DFT results

| compound | space group | case | theory | remark | result |
|---|---|---|---|---|---|
| triclinic C₇H₁₀N₂O₂ | P1̄ | at 2 GPa | r2SCAN+D3(BJ) | - | lattice constant a 5.766 Å; lattice constant b 5.906 Å; lattice constant c 10.32 Å; density 1.647 g/cm³; mean distance to the nearest neighbour 1.120 Å; shortest distance from C to its first shell of neighbours 1.080 Å |
| YSeCl | Pmmn | - | LDA (VWN) | doubtful | hole mass (harmonic mean over directions) 0.657 m_e |
| Ag2HfSO6 | Fm-3m | at 5 GPa | HSE06 hybrid DFT | - | calculated band gap 3.95 eV |
| MnFeHfGe2 | I-4m2 | - | DFT-LDA | - | lowest optical phonon at the zone centre (negative if imaginary) 102.8 cm⁻¹ |